First-principles data

Formula & Symmetry & Theory & Result \\
\hline
monoclinic manganese protactinium fluoride Mn$_2$PaF$_{11}$ & C2/c & r2SCAN+U & F 2p orbital occupancy per atom 5.5; occupied F 2p band centre relative to the VBM -3.20 eV \\
NiAl2Se4 & R-3m & r2SCAN+rVV10 & Ni 3d orbital occupancy per atom 8.5; occupied Ni 3d band centre relative to the VBM -2.24 eV; Al 3p orbital occupancy per atom 1.7; Se 4p orbital occupancy per atom 4.6; occupied Se 4p band centre relative to the VBM -3.51 eV \\
monoclinic C$_8$H$_{16}$N$_2$O$_6$Zn & P2$_1$/c & r2SCAN+rVV10 & C 2p orbital occupancy per atom 2.6; occupied C 2p band centre relative to the VBM -5.31 eV; O 2p orbital occupancy per atom 4.9; occupied O 2p band centre relative to the VBM -3.74 eV \\
rhombohedral Na$_3$TaSeS$_3$ & R3m & r2SCAN+rVV10 & Ta 5d orbital occupancy per atom 3.7; Se 4p orbital occupancy per atom 4.8; occupied Se 4p band centre relative to the VBM -0.80 eV; S 3p orbital occupancy per atom 4.8; occupied S 3p band centre relative to the VBM -1.30 eV \\
tetragonal Y-Sc-Ag compound YSc$_2$Ag$_2$ & P4/mbm & DFT-r2SCAN & Y 4d orbital occupancy per atom 2.2; normalized first moment of the occupied Y 4d projected density of states about E$_F$ -1.19 eV; Sc 3d orbital occupancy per atom 1.8; normalized first moment of the occupied Sc 3d projected density of states about E$_F$ -1.33 eV; Ag 4d orbital occupancy per atom 9.7; normalized first moment of the occupied Ag 4d projected density of states about E$_F$ -5.33 eV \\
hexagonal molybdenum nitride MoN & P6$_3$/mmc & DFT-r2SCAN & Mo 4d orbital occupancy per atom 4.5; normalized first moment of the occupied Mo 4d projected density of states about E$_F$ -4.37 eV; N 2p orbital occupancy per atom 4.0; normalized first moment of the occupied N 2p projected density of states about E$_F$ -6.45 eV \\
triclinic C$_{10}$H$_{14}$B$_2$Cl$_4$CuN$_2$O$_4$ & P-1 & r2SCAN+rVV10 & N 2p orbital occupancy per atom 3.4; occupied N 2p band centre relative to the VBM -7.46 eV; H 1s orbital occupancy per atom 0.6; occupied H 1s band centre relative to the VBM -7.04 eV; Cu 3d orbital occupancy per atom 9.3; occupied Cu 3d band centre relative to the VBM -1.89 eV \\
cubic Mn-Fe-Co-Al compound MnFeCoAl & F-43m & DFT-r2SCAN & Mn 3d orbital occupancy per atom 5.7; normalized first moment of the occupied Mn 3d projected density of states about E$_F$ -2.93 eV; Fe 3d orbital occupancy per atom 6.9; normalized first moment of the occupied Fe 3d projected density of states about E$_F$ -2.37 eV; Co 3d orbital occupancy per atom 7.9; normalized first moment of the occupied Co 3d projected density of states about E$_F$ -2.34 eV \\
tetragonal Zr-Ti-Ga compound Zr$_2$TiGa & P4/mmm & DFT-r2SCAN & Zr 4d orbital occupancy per atom 3.1; normalized first moment of the occupied Zr 4d projected density of states about E$_F$ -1.59 eV; Ti 3d orbital occupancy per atom 2.8; normalized first moment of the occupied Ti 3d projected density of states about E$_F$ -1.28 eV; Ga 4s orbital occupancy per atom 1.2; normalized first moment of the occupied Ga 4s projected density of states about E$_F$ -6.70 eV \\
monoclinic cesium rubidium lithium iodide Cs$_2$Rb$_3$LiI$_6$ & C2/m & r2SCAN+rVV10 & Cs 5p orbital occupancy per atom 6.0; occupied Cs 5p band centre relative to the VBM -6.90 eV; Rb 4p orbital occupancy per atom 6.0; occupied Rb 4p band centre relative to the VBM -9.60 eV; I 5p orbital occupancy per atom 5.7; occupied I 5p band centre relative to the VBM -0.55 eV \\
monoclinic C$_{16}$H$_{12}$Cu$_2$HgI$_4$N$_2$S & C2/c & r2SCAN+rVV10 & Hg 5d orbital occupancy per atom 10; occupied Hg 5d band centre relative to the VBM -6.63 eV; C 2p orbital occupancy per atom 2.7; occupied C 2p band centre relative to the VBM -5.71 eV; S 3p orbital occupancy per atom 3.9; occupied S 3p band centre relative to the VBM -4.81 eV \\
monoclinic lanthanum cobalt oxide La$_4$Co$_3$O$_{10}$ & P2$_1$/c & r2SCAN+U & O 2p orbital occupancy per atom 4.9; normalized first moment of the occupied O 2p projected density of states about E$_F$ -3.35 eV \\
rhombohedral copper chromium sulfide CuCrS$_2$ & R3m & DFT-r2SCAN & Cu 3d orbital occupancy per atom 9.7; occupied Cu 3d band centre relative to the VBM -2.14 eV; Cr 3d orbital occupancy per atom 4.7; occupied Cr 3d band centre relative to the VBM -2.69 eV; S 3p orbital occupancy per atom 4.8; occupied S 3p band centre relative to the VBM -4.08 eV \\
tetragonal Cm$_2$Ti$_2$O$_5$S$_2$ & I4/mmm & DFT-r2SCAN & O 2p orbital occupancy per atom 4.8; occupied O 2p band centre relative to the VBM -4.06 eV; S 3p orbital occupancy per atom 4.6; occupied S 3p band centre relative to the VBM -1.88 eV \\
orthorhombic Cu$_2$O(AsO$_4$) & Pnnm & DFT-r2SCAN & O 2p orbital occupancy per atom 5.0; normalized first moment of the occupied O 2p projected density of states about E$_F$ -3.65 eV \\
hexagonal Hf$_4$AlC$_2$O & P-6m2 & DFT-r2SCAN & O 2p orbital occupancy per atom 4.9; normalized first moment of the occupied O 2p projected density of states about E$_F$ -6.61 eV \\
monoclinic Zr-Cr-Fe compound ZrCrFe & C2/m & DFT-r2SCAN & Zr 4d orbital occupancy per atom 3.2; normalized first moment of the occupied Zr 4d projected density of states about E$_F$ -1.99 eV; Cr 3d orbital occupancy per atom 5.1; normalized first moment of the occupied Cr 3d projected density of states about E$_F$ -2.12 eV; Fe 3d orbital occupancy per atom 6.7; normalized first moment of the occupied Fe 3d projected density of states about E$_F$ -2.66 eV \\
Mn2Am2O7 & Fd-3m & r2SCAN+U & O 2p orbital occupancy per atom 4.8; normalized first moment of the occupied O 2p projected density of states about E$_F$ -4.15 eV \\
TlTaOBr4 & C2 & r2SCAN+rVV10 & O 2p orbital occupancy per atom 4.8; occupied O 2p band centre relative to the VBM -3.76 eV; Br 4p orbital occupancy per atom 5.3; occupied Br 4p band centre relative to the VBM -2.06 eV \\
trigonal yttrium chromium molybdenum oxide YCrMoO$_6$ & P-31c & r2SCAN+U & O 2p orbital occupancy per atom 4.9; occupied O 2p band centre relative to the VBM -3.35 eV \\
orthorhombic UCm$_3$O$_7$ & Cmcm & r2SCAN+U & Cm 5f orbital occupancy per atom 7.1; ε_5f − E$_{VBM}$ (Cm, occupied states) -1.27 eV; O 2p orbital occupancy per atom 4.7; occupied O 2p band centre relative to the VBM -3.10 eV \\
tetragonal ErZnAsO & P4/nmm & DFT-r2SCAN & As 4p orbital occupancy per atom 4.5; occupied As 4p band centre relative to the VBM -2.82 eV; O 2p orbital occupancy per atom 4.9; occupied O 2p band centre relative to the VBM -4.58 eV \\
LiLaSbH & P4/nmm & DFT-r2SCAN & La 5d orbital occupancy per atom 1.9; La 4f orbital occupancy per atom 0.2; occupied La 4f band centre relative to the VBM -2.09 eV; Sb 5s orbital occupancy per atom 1.5; occupied Sb 5s band centre relative to the VBM -9.14 eV; Sb 5p orbital occupancy per atom 4.1 \\
tetragonal ordered Rb$_{0.5}$K$_{0.5}$InPb & P4mm & DFT-r2SCAN & Rb 4p orbital occupancy per atom 6.0; normalized first moment of the occupied Rb 4p projected density of states about E$_F$ -12.64 eV; K 3p orbital occupancy per atom 6.0; normalized first moment of the occupied K 3p projected density of states about E$_F$ -15.54 eV; In 5s orbital occupancy per atom 1.2; normalized first moment of the occupied In 5s projected density of states about E$_F$ -5.08 eV \\
Ni3Zn2As & R-3m & DFT-r2SCAN & As 4p orbital occupancy per atom 4.0; normalized first moment of the occupied As 4p projected density of states about E$_F$ -5.74 eV \\
monoclinic Ca-In-Ga compound CaIn$_3$Ga & C2/m & DFT-r2SCAN & In 5s orbital occupancy per atom 1.2; normalized first moment of the occupied In 5s projected density of states about E$_F$ -5.23 eV; In 5p orbital occupancy per atom 2.0; normalized first moment of the occupied In 5p projected density of states about E$_F$ -3.21 eV; Ga 4s orbital occupancy per atom 1.2; normalized first moment of the occupied Ga 4s projected density of states about E$_F$ -6.21 eV \\
triclinic Pb$_2$V$_2$O$_5$(SeO$_3$)$_2$ & P-1 & DFT-r2SCAN & Pb 6s orbital occupancy per atom 1.9; occupied Pb 6s band centre relative to the VBM -5.15 eV; Pb 6p orbital occupancy per atom 0.8; occupied Pb 6p band centre relative to the VBM -3.21 eV; V 3d orbital occupancy per atom 2.9; occupied V 3d band centre relative to the VBM -3.38 eV \\
rhombohedral Ba-Sr-Cu-Ga compound BaSrCuGa & R3m & r2SCAN+rVV10 & Ga 4p orbital occupancy per atom 3.2; normalized first moment of the occupied Ga 4p projected density of states about E$_F$ -1.61 eV \\
PtAuGa & Imm2 & DFT-r2SCAN & Pt 5d orbital occupancy per atom 9.0; normalized first moment of the occupied Pt 5d projected density of states about E$_F$ -3.45 eV; Au 5d orbital occupancy per atom 9.7; normalized first moment of the occupied Au 5d projected density of states about E$_F$ -4.44 eV; Ga 4s orbital occupancy per atom 1.3; normalized first moment of the occupied Ga 4s projected density of states about E$_F$ -7.01 eV \\
hexagonal Ac(OH)$_3$ & P6$_3$/m & DFT-r2SCAN & Ac 6d orbital occupancy per atom 1.1; occupied Ac 6d band centre relative to the VBM -2.54 eV; Ac 5f orbital occupancy per atom 0.4; occupied Ac 5f band centre relative to the VBM -2.25 eV; O 2p orbital occupancy per atom 4.9; occupied O 2p band centre relative to the VBM -2.20 eV \\
monoclinic sodium chromium plutonium telluride Na$_3$CrPu$_2$Te$_6$ & C2/m & r2SCAN+rVV10 & Cr 3d orbital occupancy per atom 4.7; occupied Cr 3d band centre relative to the VBM -2.55 eV; Pu 6d orbital occupancy per atom 2.1; Pu 5f orbital occupancy per atom 5.4; occupied Pu 5f band centre relative to the VBM -1.15 eV; Te 5s orbital occupancy per atom 1.7 \\
orthorhombic BaMnGeS$_4$ & Fdd2 & r2SCAN+rVV10 & Ba 5p orbital occupancy per atom 6.0; occupied Ba 5p band centre relative to the VBM -12.06 eV; Mn 3d orbital occupancy per atom 5.3; occupied Mn 3d band centre relative to the VBM -2.30 eV; Ge 4s orbital occupancy per atom 1.2; occupied Ge 4s band centre relative to the VBM -10.15 eV \\